Simulation summary

crystal & symmetry & method & shear modulus [GPa] & tensile modulus [GPa] \\
\hline
LaMgZnNbN4 & P1, no. 1 & r²SCAN & 59 & 150 \\